Crystal, Case, Functional, Remark, net growth per cycle of nickel at a deposition temperature of 200 °C [atoms/nm²]
thermal atomic layer deposition of nickel on Ni(111) from bis(ethylcyclopentadienyl)nickel and then H2O2, "doses: 10 Pa for 2 s then 100 Pa for 10 s, with 5 s purges", a mean-field microkinetic model on rev-vdW-DF2 (worse than guessing on published processes), "this model missed its lab check; may miss an oxide, with no Hubbard U; the model has no sink for the precursor's carbon, so any that stays limits growth; self-limited growth, with solid C favoured", 1.1